BaInS₂Cl (space group Pmc2₁) by r²SCAN+rVV10 => magnetic moment 0.00 μB per atom
Fe3Br5F2 (space group C2/m) by r²SCAN+U+rVV10 => magnetic moment 0.00 μB per atom
K4CoO2F3 (space group P4/nmm) by r2SCAN => magnetic moment 0.00 μB per atom
Cu3PS4 (space group Pmn21) by r²SCANh => magnetic moment 0.00 μB per atom
RbPd$_{2}$Bi (space group R-3m, #166) by r2SCAN => magnetic moment 0.00 μB per atom
1201-type TlSr2CoO5 (space group P4/mmm) by r2SCAN (remark: the magnetic order is undecided) => magnetic moment 0.33 μB per atom
NaCu$_{2}$InI$_{6}$ (space group Cm, #8) by r2SCAN => magnetic moment 0.00 μB per atom
HfMoO$_{4}$(TeO$_{3}$) (space group P3, #143) by r²SCAN+rVV10 => magnetic moment 0.00 μB per atom